Calculated properties

Formula	Symmetry	System	Theory	Remark	Result
bare Ge(100), with buckled dimers (p(2×2))	-	surface Ge atom (bonded to 3 Ge, and to N of the adsorbate; 0.6 Å below the adsorbate-free surface's top heavy atom) beside intact adsorbed benzotriazole, coverage 0.78 per nm²	r²SCAN on r²SCAN+rVV10 geometries	-	Ge Bader charge (ground state) 0.30 e; net Bader charge of the core-ionized germanium atom, core-hole charge included 0.13 e
aluminium (Al)	No. 225	substitutional Os on the Al site at the 1/2⟨110⟩ edge dislocation, 1/2⟨110⟩(111) slip system, dislocation line along ⟨112⟩, one defect every 9.8 Å along the dislocation	DFT (PBEsol)	-	Os nearest-neighbour distance at the dislocation core 2.61 Å; Löwdin Q(Os), core site 0.13 e; lowest-energy site to core center distance 4.7 Å; percentage excess in Voronoi volume at its preferred site in the pristine core -1.9 %
interstitial H near the interface of SiO2 on relaxed Si0.25Ge0.75(001)	-	1.0 Å into the amorphous SiO2 from interface 2, bonded to 1 Ge + 1 Si at charge +1, bonded to 1 Si at charge -1, Fermi level at the VBM of Si0.25Ge0.75, against H2 molecules	r2SCAN meta-GGA	one site in one model; its depth differs with its charge; not checked against measurements	formation energy of the -1 charge state 1.61 eV
diffusion of the interstitial H along the Σ19 (331)[1-10] symmetric tilt grain boundary in diamond-cubic Si	-	charge -1	DD-PBE0	not checked against measurements; no finite-size charge correction	Em along [1-10] 0.21 eV
substitutional F at the O site in a-InGaZnO with In:Ga:Zn = 2:3:1	-	mean across sites	HSE06 (relaxed in HSE06)	a learned potential made the glass; not checked against measurements; some of the neutral vacancies are shallow in r2SCAN, and may ionise in a larger cell	Fermi level, counted upwards from the conduction band minimum, at which the ion takes two electrons and parts into a neutral O vacancy and a distant ion (charge +1) 0.40 eV
Si2N2O on (001)-oriented Si	-	Si atom (bonded to 1 N at 1.76 Å and 3 Si at 2.35 to 2.47 Å; 1.3 Å from the defect's centre; 0.7 Å into the Si from the interface) at an O vacancy (charge 0; 0.5 Å into the amorphous Si2N2O from the interface) in a stack	PBEsol ΔSCF on HSE06 geometries	atoms' shifts narrowly missed their lab check; one small model of the interface; the frozen core made Si's shifts 12% too large in test molecules	binding-energy shift of the Si 2p photoemission line from its mean position in the defect-free Si interior 0.72 eV; Si 2p ΔBE (initial-state part, ref. mean BE inside the Si without the defect) 0.44 eV; Si 2p final-state shift, referenced to the mean peak position in the interior of the pristine Si 0.28 eV
rutile GeO2	P42/mnm	Pd on Ge's site, in its lowest form at each charge	HSE06 hybrid DFT	the supercell may bias an open shell's anisotropy; not checked against measurements	(0/-1) charge transition level above the VBM at -1.5% hydrostatic volume change 3.065 eV; (0/-1) charge transition level above the VBM at +1.5% hydrostatic volume change 2.800 eV; CTL (0/-1) referenced to the valence band edge, -2% in-plane biaxial strain on (001) 3.286 eV; CTL (0/-1) referenced to the valence band edge, +2% in-plane biaxial strain on (001) 2.618 eV; defect level E(0/-1) − Ev, uniaxially stressed along [100] to -1% strain 2.982 eV; defect level E(0/-1) − Ev, uniaxially stressed along [100] to +1% strain 2.889 eV
gas-phase protolysis YCp3 + N2H4 → Y(NH2NH)Cp2 + CpH	-	-	r²SCAN-D4//ωB97X-D3(BJ)	the same calculation in ωB97M-V missed its lab check on activation energies; the saddle lies below the separated products	298 K activation enthalpy for the singlet channel measured from the separated-reactant asymptote 22.9 kJ mol⁻¹
[ZnBr(H2O)5]⁺(aq) + Br⁻(aq) ⇌ [ZnBr2(H2O)2](aq) + 3 H2O	-	-	LC-ωPBE-D3(BJ)/SMD//B3LYP-D4 with no outer waters	the same calculation in ωB97M-V/SMD missed its lab check; the method's mean absolute error on like measurements is 10.4 log units	log10 of the association constant at 25 °C 11.9
alpha-quartz silicon(IV) oxide	-	complex of substitutional hafnium on the silicon site and substitutional fluorine on the oxygen site, M_tot = 0 μ_B at q = +1, M_tot = 1 μ_B at q = 0, metastable state at q = +1	r2SCAN meta-GGA	it has rearranged away from the named sites; one charge is never the lowest (negative U); from an extrapolated curve; such values missed their lab check	Franck–Condon relaxation energy in charge state 0 after a vertical transition from charge state +1 3.52 eV
surface-hydroxylated bixbyite-structured In2O3(111) bearing 3.4 bridge-bonded OH per nm²	-	Cl atom (bonded to In of the surface; accepting an H bond from O) of reacted HCl (split into Cl (on In) and H (on O)), at a coverage of 0.56/nm²	r²SCAN+rVV10	other products may be lower	d(Cl–In_surf) 2.67 Å; H-to-acceptor distance in the hydrogen bond received from oxygen 2.14 Å; height h above the top non-H atom of the adsorbate-free slab 0.6 Å
gaseous Ni(NH3)	-	name: amminenickel	G0W0@ωB97X-D3(BJ)//ωB97X-D3(BJ)	not checked against measurements; a ground state's spin is unsure; spin-contaminated	ionisation energy of occupied level 1, counted from the highest, degenerate levels grouped 5.5 eV; ionisation energy of occupied level 2, counted from the highest, degenerate levels grouped 6.4 eV; ionisation energy of occupied level 3, counted from the highest, degenerate levels grouped 7.2 eV; ionisation energy of occupied level 4, counted from the highest, degenerate levels grouped 7.3 eV; ionisation energy of occupied level 5, counted from the highest, degenerate levels grouped 7.8 eV; ionisation energy of occupied level 6, counted from the highest, degenerate levels grouped 8.2 eV
non-polar orthorhombic (Pbcn) HfO2 with Al on 6.25% of the cation sites and W on 3.12% of the cation sites	-	stress-free, one quasi-random Hf29Al2WO64 cell	DFT (PBEsol)	not checked against measurements	energy difference from the polar Pca2_1 phase, E − E(Pca2_1) 25.9 meV per formula unit
adsorbate-free Pt(111)	-	C atom (in C2H5; bonded to 3 H and C) of the adsorbed product of the step ZnEt2 → ZnEt* + Et*, at a coverage of 0.94/nm²	PBEsol ΔSCF on r²SCAN+rVV10 geometries	its lab check passed, but had no case like this; the program warned about the relaxation's electronic state; the product may have lower forms	C 1s core-level binding energy relative to EF (calibrated against one experimental peak) 283.48 eV
RuTi	No. 221	vacancy-mediated lanthanum diffusion, starting from La_Ru + V_Ru, lowest-energy pair with La moved to the Ti site	PBEsol on r²SCAN geometries	not checked against measurements; a structure wasn't relaxed in its final electronic state; may not be converged with the cell's size; the host rearranges differently round the pair and the lone vacancy	vacancy–solute binding energy, positive for attraction 1.26 eV
Sc at the Mo(110)/α-Al2O3(0001) coincidence interface with Al-terminated α-Al2O3	-	substituting for Mo 0.6 Å from the interface plane, towards the Al2O3, one solute atom per 0.77 nm², matched at 11:4 surface cells, rotated by 7.1°, Al2O3 strained by 2.4% and -3.9%	r2SCAN meta-GGA	not checked against measurements; an idealized interface, with no sites tried inside the Al2O3; the cell's two interfaces act on each other across the thin layer	energy change on moving the solute from a substitutional site in bulk Mo to the segregation site -2.27 eV
wurtzite gallium mononitride	No. 186	complex of hydrogen at an interstitial site and substitutional indium on the gallium site, M_tot = 1 μ_B at q = 0, M_tot = 0 μ_B at q = -1, metastable state at q = 0	DD-r²SCAN	one charge is never the lowest (negative U); the pair isn't bound at some charges	mass-weighted atomic displacement between the relaxed 0 and -1 charge states 2.10 amu^½ Å; ΔR_max between charge states 0 and -1 0.25 Å
SiH3SiH2 adsorbed on the Co/Si-terminated (100) surface of CoSi precovered with 1.3 iPr-amd per nm²	-	1.56 nm² cell, iPr-amd: N,N'-diisopropylacetamidinate	rev-vdW-DF2	this method missed its lab check on clean surfaces	formation energy relative to SiH4(g) and H2(g) -2.54 eV
amorphous In-Zn oxide (In:Zn = 1:5)	-	O atom (of a hydroxyl; neighbours Zn at 1.92 Å (which has 4 O), Zn at 1.93 Å (3 O); H at 0.994 Å; 0.99 Å from the defect) at interstitial H (charge -1; as a hydroxyl; nearest metals Zn at 2.5 Å, Zn at 2.5 Å, Zn at 2.5 Å, Zn at 2.6 Å and Zn at 3.1 Å)	LAK ΔSCF on r²SCAN geometries	a learned potential made the glass; it may ionize in a larger cell; metals trap two of the electrons, and in HSE06 such forms are almost never as stable as charge +1; without the cell's charged background, about 0.2 eV higher per unit of positive charge	O 1s binding energy relative to the average for oxygen in the defect-free film 0.39 eV
β-Ga2O3	C2/m	As on Ga's site, charge +1, spin 1/2, on the Ga site with 4 O at a mean 1.84 Å, about Cs symmetry, nucleus: Ga with 6 O at 1.93 to 2.07 Å, 3.35 Å from the atom with the most spin, mean of 2 alike	PBEsol on HSE06 geometries	this charge is never the stable one; the isotropic part lacks core polarization	⁶⁹Ga isotropic hyperfine coupling 59.1 MHz; axial hyperfine coupling constant b of ⁶⁹Ga (with A∥ = a + 2b) 2.75 MHz
polar orthorhombic hafnium(IV) oxide	No. 29	substitutional nitrogen on the oxygen site, on O bonded to 4 Hf at 2.18 Å on average, magnetization 0 μB per cell at charge +5 and 1 μB per cell at charge +4, not the lowest-energy form at charge +4	DD-r²SCAN	it has rearranged away from the named sites; one charge is never the lowest (negative U); an unsure charge correction; a lower structure may be missing	mass-weighted atomic displacement between the relaxed +5 and +4 charge states 6.06 amu^½ Å; ΔR_max between charge states +5 and +4 0.31 Å
hydroxylated MgO(111), bridging OH density 13.1/nm²	-	band of the antisymmetric Mg-O stretch of O bonded to Hf and three Mg (one mode per cell) at the reacting site after the step O-H* + Hf(NMe2)4 → O-Hf(NMe2)3* + HNMe2, 0.9 nm² per periodic cell	r²SCAN+rVV10	such values missed their lab check in r2SCAN+rVV10; the product may have lower forms; less sure, as it couples to atoms that were held	ω_harm 503 cm-1
hydrogenated amorphous silicon carbide (SiC:H) with 42% H (modelled as Si40C44H60)	-	reaction Si-C + H2S → Si-SH + H-C of one molecule with one Si-C bond, at one 1.9 Å bond picked for a low transition state, with the attacked Si bonded to 4 C, and the leaving C to 4 Si at angles of 86°, 121° and 122° to the bond	transition-state theory on r²SCAN+rVV10	not checked against measurements; the glass is a bond-switching model; rough, as the saddle's unstable mode wasn't resolved; no tunnelling or back reaction	common logarithm of the preexponential factor A in s⁻¹ (T = 900 °C, zero-point contribution included) 12.1
a-InGaZnO (In:Ga:Zn = 2:1:3)	-	O atom (bonded to 1 In, 1 Ga and 2 Zn; 2.64 Å from the defect) at an O vacancy holding one H (charge -1; as H on metal; the missing O was bonded to 2 In and 1 Ga; nearest metals In at 1.9 Å, Ga at 1.9 Å, In at 2.4 Å, Zn at 2.6 Å and Zn at 3.3 Å)	LAK on r²SCAN geometries	such values missed their lab check; a learned potential made the glass; it may ionize in a larger cell; metals trap two of the electrons, and in HSE06 such forms are almost never as stable as charge +1; the sign means little, as η is near 1	nuclear quadrupole coupling constant C_Q of ¹⁷O 3.55 MHz
indium zinc oxide (amorphous, 1 In per 2 Zn)	-	Zn atom (bonded to 5 O; to 4 O without the defect; 3.45 Å from the defect) at an O vacancy holding one H (charge -1; as H on metal; the missing O was bonded to 2 In and 2 Zn; nearest metals In at 1.9 Å, Zn at 2.1 Å, Zn at 2.1 Å, In at 2.2 Å and Zn at 3.5 Å)	r2SCAN meta-GGA	such values missed their lab check; a learned potential made the glass; it may ionize in a larger cell; metals trap two of the electrons, and in HSE06 such forms are almost never as stable as charge +1	QCC C_Q for Zn-67 -17.7 MHz; electric field gradient asymmetry parameter 0.55
Hf2Si2O5N2 in non-crystalline form	-	reaction Si-O + HBr → Si-Br + H-O of one molecule with one Si-O bond, at one Si–O–Si linkage of 176°, 1.61 Å breaking bond selected for a low-energy saddle point, target Si bonded to 3 O and 1 N, leaving O to 2 Si	rev-vdW-DF2 on r²SCAN+rVV10 geometries	barely checked against measurements; a learned potential made the glass; probably about 0.2 eV too low, to judge by coupled cluster on molecules; the search is unsure in glasses with a metal; the attacked bond doesn't fully break	barrier height ΔE‡ relative to the infinitely separated molecule and glass 1.21 eV
polar orthorhombic (Pca21) HfO2 with Mg on 3.12% of the cation sites and Ta on 6.25% of the cation sites	-	stress-free, one quasi-random Hf29Ta2MgO64 cell, uniform polarization reversal with oxygen crossing the cation planes, through Pbcm	DFT (PBEsol)	not checked against measurements	barrier height for polarization switching 164.9 meV per formula unit; energy of the switched state relative to the initial state, with the dopant sites unchanged -1.1 meV per formula unit; spontaneous polarization Ps (half the switched charge along c) 68.4 μC/cm²
the reaction Al(CH3CH(CH2)CH3)Cl* → Al(CH3CH(CH2)CH3)* + Cl* on Al/Ru-terminated RuAl(110)	-	-	RPBE//rev-vdW-DF2	-	activation energy (Ea) relative to the adsorbed reactant state 0.04 eV
sapphire (aluminum(III) oxide)	-	complex of a vacancy on the aluminum sublattice and substitutional carbon on the aluminum site, charge +3, spin 5/2, about C1 symmetry, nucleus: C with 3 O at 1.28 to 1.29 Å, part of the defect, 6.87 Å from the atom with the most spin	HSE06 hybrid DFT	-	smallest-magnitude principal value of the ¹³C hyperfine tensor -0.10 MHz; middle principal component of the carbon-13 HFC tensor (ordered by magnitude) -0.29 MHz; ¹³C hyperfine principal value Azz (largest in magnitude) 0.42 MHz; core spin-polarisation contribution to the ¹³C Fermi contact term 0.00 MHz
indium gallium oxide (amorphous, 1 In per 1 Ga)	-	O atom (bonded to 3 In and 1 Ga; 2.89 Å from the defect) at interstitial H (charge -1; as a hydroxyl; nearest metals In at 2.4 Å, Ga at 2.4 Å, Ga at 2.5 Å, Ga at 2.8 Å and Ga at 3.1 Å)	HSE06 on r²SCAN geometries	such values missed their lab check; a learned potential made the glass; it may ionize in a larger cell; metals trap two of the electrons, and in HSE06 such forms are almost never as stable as charge +1	nuclear quadrupole coupling constant C_Q of ¹⁷O 4.23 MHz
H interstitial near the amorphous La2O3/amorphous HfO2 interface	-	host a-La2O3, depth from interface 1: 1.2 Å, bonded neighbors: 1 O at q = +1, 3 La at q = -1	HSE06 hybrid DFT	one site in one model	integrated spin density in charge state +1 0.00 Bohr magnetons; H–O bond length, the shortest bond of the H atom, in charge state +1 0.966 Å; IAO-based partial atomic charge on H at total charge +1 0.36 e
GeS2 in non-crystalline form	-	reaction S-S + H2O → S-OH + H-S of one molecule with one S-S bond, averaged over 3 representative bonds	PBE0-D3(BJ) on r²SCAN+rVV10 geometries	the same calculation in r2SCAN+rVV10 missed its lab check on reaction energies; a learned potential made the glass; many such bonds gave no path	reaction energy ΔE referenced to the isolated molecule and the bare glass, negative if favorable 0.74 eV